First-principles data

cubic perovskite BZO | DFT-r2SCAN | unit-cell parameter a 4.205 Å | calculated density 6.176 g/cm³ | mean nearest-neighbour (NN) spacing 2.277 Å | shortest Zr nearest-neighbour distance 2.103 Å | longest center-to-vertex distance in the Zr coordination polyhedron 2.103 Å; vs observed: a = 4.19 Å, density = 6.23 g/cm³ (cubic perovskite, theoretical density)
rutile SnO2 (P42/mnm), +3.6% shear strain between [001] and [110] | PET-MAD-S 1.6+D3(BJ) (machine-learned potential) (remark: without LO-TO splitting) | ω_max(Γ) 768 cm⁻¹; vs observed: unstrained SnO2 (rutile, P42/mnm): highest zone-centre phonon = 777 cm⁻¹ (single crystal, B2g mode)
SrCaZnTe3 (Cmcm) | r2SCAN+D3(BJ) | formation energy from the elements -1.45 eV atom⁻¹
NaSnSb (R3m) | PET-OMat-S+D3(BJ) (machine-learned potential) | average volume per atom 30.5 Å³/atom
Nb2Fe (No. 164), at 2.5 GPa | PBEsol+SOC | average DOS within approximately ±0.2 eV of the Fermi level 0.760 states/eV per atom
Cs2Bi2O5 (No. 1), -1.5% uniaxial strain along [100] | DFT-PBEsol | elastic strain energy 1.004 meV per atom | uniaxial normal stress (compression negative) -0.871 GPa
Ga4AlAs3N2 (No. 5) | DFT-r2SCAN | electron band mass 0.10 m_0
AuGaSe2 (No. 5), on the lattice of AuInSe2 | DFT (LDA) | calculated lowest direct bandgap 0.695 eV